| Crystal | Symmetry | Case | Theory | Remark | Result | expt. |
|---|---|---|---|---|---|---|
| Hf4Ni3P8 | P-4m2 | Zr substituting for Hf (10-fold site), 25% Zr | LDA+SOC | - | density of states within about 0.4 eV of the Fermi level 0.412 states/eV per atom | - |
| Ga2Al2BAs5 | R3m | neutral As_{i}, 40-atom cell, from the pure elements | r2SCAN+D3(BJ) | doubtful: it includes the strain energy of another functional's geometry | formation energy 1.16 eV | - |
| Ta3TiVC5 | R3m | Zr_{Ta} (site 3 of 3), 1 in 12 | TM | doubtful: it includes the strain energy of another functional's geometry | substitution energy -0.44 eV | - |
| (010)-oriented CrIrNi surface | P21/m | 8.3 Å film | TM | doubtful: it includes the strain energy of another functional's geometry | surface energy 3.01 J/m² | - |
| beta-Si3N4 | P63/m | neutral v_{N} (site 1 of 2), 28-atom cell | r2SCAN | - | mean outward shift of the defect site's first shell of neighbours -0.078 Å; largest shift of a host atom 0.080 Å | - |
| VPd14Ga | P4/mmm | neutral Va_{Pd} (site 5 of 5), 32-atom cell, from the pure elements | r2SCAN+rVV10 | doubtful: it includes the strain energy of another functional's geometry | formation energy 1.41 eV | - |
| ordered Ti5Ge1.5Si1.5 | P-62m | - | HSE06 | - | density of states within about 0.4 eV of the Fermi level 0.426 states/eV per atom | - |
| Mn2Pd3 | I4/mmm | (101) surface, 9.0 Å film | TM | not the ground state | work function 4.15 eV | - |
| (110)-oriented AlAs surface | - | 12.1 Å film | PBEsol | - | ionization energy 5.36 eV | AlAs (F-43m): ionisation energy = 6 eV |
| KCuCl2 | - | film with its surfaces parallel to the (11-20) planes, about 10 Å thick (on the ordered crystal's own axes) | PBEsol | - | electron affinity 2.21 eV | - |
| AgAl | P4/nmm | (100) surface, 5.7 Å film | HSE06 | - | calculated band gap 0.00 eV | - |
| Ta2Se | - | neutral Ta vacancy (13-fold site) in a sheet, 54-atom cell, Se-rich | PBEsol | - | formation energy 0.05 eV | - |
| ordered NbSe0.25S2.75 | Pm | - | MVS | - | density of states within about 0.4 eV of the Fermi level 0.215 states/eV per atom | - |
| InSb5Te9 | P3m1 | Si_{Sb} (site 4 of 5), 6.67% Si | rVV10 | doubtful | net spin moment of the cell 0.500 μB; largest spin moment on one atom 0.052 μB | - |
| Cs2Rh2NiS4 | Fmmm | - | r2SCAN | doubtful | volume 25.7 Å³ per atom | - |
| In2AlBSb4 | Cm | - | PBEsol | - | lowest optical phonon at the zone centre (negative if imaginary) 25.80 cm⁻¹ | - |